First-principles data

compound; space group; case; functional; remark; result
one Pb atom on free-standing single-layer 1H-MoS2 with a lone substitutional Re on one Mo position; -; -; r2SCAN+rVV10; "not checked against measurements; assumes that the spin changes freely"; barrier to pass through the sheet from where it lands 6.30 eV
α-AlF3 (11-20); -; ligand transfer F* + SiCl4 → Cl* + SiFCl3, which hands Cl to a top Al atom (originally bonded to 5 F), 1.39 nm² surface cell; HSE06-D3(BJ)//r2SCAN+rVV10; "r2SCAN+rVV10 missed its lab check on barriers; a more strongly bound state lies off this path"; overall barrier (largest rise from any state to a later one, desorption included) 0.53 eV
polar orthorhombic ZrO2 (space group Pca2_1) with 6.25% of the cations replaced by Ta and 3.12% of the anions replaced by N; -; zero pressure, single Zr30Ta2O62N2 SQS realization, uniform (no nucleation or domain walls) switching via Pbcm with through-plane O displacement past the cations; LDA; "the same calculation in r2SCAN+rVV10 missed its lab check; real films switch at far lower fields"; "intrinsic coercive field from the path's steepest slope (forward) 15.0 MV/cm; intrinsic coercive field from the path's steepest slope (backward) 15.0 MV/cm"
monoclinic zirconia; #14; complex of a La substitutional on Zr and H in an interstitial position, charge +1, spin 1/2, about C1 symmetry, nucleus: H with 1 O at 0.98 Å, 1 Zr at 2.34 Å and 1 La at 2.86 Å, part of the defect, 3.98 Å from the atom with the most spin; PBEsol on HSE06 geometries; a lower, rearranged state exists; "isotropic ¹H hyperfine coupling a -0.03 MHz; axial ¹H hyperfine coupling b (A∥ = a + 2b) 0.76 MHz; net spin on the atom (in its Voronoi cell) 0.000 electrons"
transition state of the gas-phase abstraction Ru(PhEt)(chd) + F → Ru(cyclo[C(CH2CH2)CHCHCHCHCH])(chd) + HF; -; "doublet path; PhEt: ethylbenzene, chd: 1,3-cyclohexadiene"; ωB97X-D3(BJ); -; "magnitude of the imaginary frequency 1314 cm-1; total Hirshfeld charge on the first reactant's atoms 0.37 e; net spin population on the first reactant's atoms 0.97"
iodine loss from adsorbed SiI2 (SiI2* → SiI* + I*) on the Mo/Si-terminated (110) slab of tetragonal MoSi2; -; -; rev-vdW-DF2; the saddle has no imaginary mode on a rigid slab; "I-Si distance in the transition state (breaking bond) 3.06 Å; net Bader charge on the adsorbate in the transition state -0.38 e; zero-point correction to the forward barrier 0.00 eV"
non-crystalline In–Ga–Zn oxide with [In]:[Ga]:[Zn] = 1:3:6; -; "O atom (bonded to 2 Ga and 2 Zn; 3.38 Å from the defect) at an O vacancy (charge +2; the missing O was bonded to 2 Ga and 1 Zn; nearest metals Ga at 1.6 Å, Ga at 2.0 Å, Zn at 2.4 Å, Ga at 3.3 Å and Zn at 3.3 Å)"; r2SCAN; "not checked against measurements; a learned potential made the glass; includes a lasting rearrangement of the glass; without the cell's charged background, about 0.2 eV higher per unit of positive charge; with the core hole its sign may differ"; "initial-state O 1s binding-energy shift (relative to its element's mean in the defect-free film) 1.24 eV; initial-state O 1s binding-energy shift (relative to the same atom without the defect) 0.09 eV"
non-crystalline In–Ga–Zn oxide with [In]:[Ga]:[Zn] = 1:2:1; -; O atom (bonded to 2 Ga and 1 Zn at 1.85 to 1.95 Å), melt-quench model no. 5, without defects; r2SCAN; "such values missed their lab check; a learned potential made the glass"; "quadrupole coupling C_Q of ¹⁷O 5.33 MHz; field-gradient asymmetry η 0.30"